DFT results

the reaction BO* → B* + O* on Si-terminated PtSi(011) (axes b < a < c)
functional: harmonic transition-state theory on rev-vdW-DF2
remark: this method missed its lab check on barriers
log10(k1/s⁻¹), forward step, T = 200 °C: -13.4
log10(k1/s⁻¹), forward step, T = 300 °C: -8.7
log10(k1/s⁻¹), forward step, T = 400 °C: -5.4

amorphous oxide of In and Ga in the atomic ratio 2:1, In atom (neighbours O at 2.06, 2.08, 2.15, 2.20, 2.25 and 2.57 Å; nearest metal In at 3.13 Å), non-defective cell, melt-quench realization 1
functional: r2SCAN ΔSCF
remark: not checked against measurements; a learned potential made the glass
ΔBE(In 3d) relative to the In mean in the defect-free film: -0.05 eV